Simulation summary

2H-WSe2 (space group P63/mmc), interstitial H, in the growth that favours it most / r2SCAN+rVV10 with HSE06 band edges / formation energy ΔEf with the Fermi level at the center of the bandgap 1.69 eV
AgCd2AlS4 (space group I-42m), Dy on Cd's site / r2SCAN with HSE06 band edges (remark: 4f levels left out) / E(+/0) - E_VBM 2.43 eV / E_CBM - E(+/0) 0.04 eV
BaBAsO5 (space group P3121), (11-20) surface, ending in 2 O over 2 O, Ba2As2, 2 O, B (out of BaBAs), O, 2 O, half a plane of O and 2 B, from the bulk band edges / HSE06 / IP 8.08 eV
ordered Hf0.5Zr0.5O2 (space group Pc), yttrium-aluminum pair (Y_Hf–Al_Zr), atomically ordered alloy / HSE06 / metastable E(0/-) - E_VBM 1.73 eV / metastable E_CBM - E(0/-) 3.86 eV / metastable E(-/2-) - E_VBM 1.24 eV / metastable E_CBM - E(-/2-) 4.34 eV
B6Ba3Ge2O16 (space group P-1), (0 0 1) slab, O termination above Ge, O, O and O / r2SCAN / shift of the outer O atoms toward the vacuum, relative to the slab midplane -0.03 Å
LiErSe2 (space group R-3m), (0001) surface, ending in half a plane of Li over Se, from the bulk band edges / HSE06 (remark: 4f levels left out) / IP 4.85 eV
monoclinic HfO2, nitrogen-titanium pair (N_i–Ti_Hf) / HSE06 (remark: Ti_Hf–N_i can rearrange into a lower defect; N_i can rearrange into a lower defect) / pair binding energy (positive means attraction) for Ti_Hf^{0} + N_i^{3+} ⇌ (Ti_Hf–N_i)^{3+} 1.10 eV / pair binding energy (positive means attraction) for Ti_Hf^{0} + N_i^{2+} ⇌ (Ti_Hf–N_i)^{2+} 0.53 eV / pair binding energy (positive means attraction) for Ti_Hf^{0} + N_i^{+} ⇌ (Ti_Hf–N_i)^{+} 0.64 eV / pair binding energy (positive means attraction) for Ti_Hf^{0} + N_i^{-} ⇌ (Ti_Hf–N_i)^{-} 0.39 eV
Co2FeGa (space group Fm-3m), (1 1 0) slab, Co2FeGa termination above Co2FeGa / r2SCAN / surface formation energy 2.23 J m-2
Sb2Te3 (space group C2/m), tellurium-on-antimony antisite defect (Te_Sb), site multiplicity 4, Wyckoff letter i, coordinates 0.24, 0, 0.68 / r2SCAN+rVV10 with HSE06 band edges / E(+/-) - E_VBM 0.37 eV / E_CBM - E(+/-) 0.15 eV
Sr2Hf3O8 (space group C2/m), Hf vacancy, site 4h at 0 0.26 0.5 / r2SCAN with HSE06 band edges (remark: further charges may be stable) / E(3+/2+) - E_VBM 0.61 eV / E_CBM - E(3+/2+) 5.34 eV / E(2+/+) - E_VBM 1.18 eV / E_CBM - E(2+/+) 4.77 eV / E(+/0) - E_VBM 1.31 eV / E_CBM - E(+/0) 4.64 eV
GaS5ScSr2 (space group Cmc2_1), missing sulfur atom (v_S), Wyckoff site 4a, x = 0, y = 0.29, z = 0.02 / DD-RSH-CAM (remark: further charges may be stable) / E(2+/+) - E_VBM 2.46 eV / E_CBM - E(2+/+) 1.11 eV / E(+/0) - E_VBM 3.19 eV / E_CBM - E(+/0) 0.38 eV
RuIn3 (space group P42/mnm), B on In's site, site 4c at 0 0.5 0, in the growth that favours it most / r2SCAN with HSE06 band edges / formation energy at the VBM for charge state 0 2.04 eV